crystal	case	functional	remark	⁶⁷Zn quadrupolar coupling constant C_Q [MHz]
non-crystalline InGaZnO<sub>4</sub> formed by cooling at 270 kelvin per picosecond	Zn atom (bonded to 4 O at 1.94 to 2.04 Å), no defects, quench #5	LAK on r2SCAN geometries	such values missed their lab check; a learned potential made the glass	26.7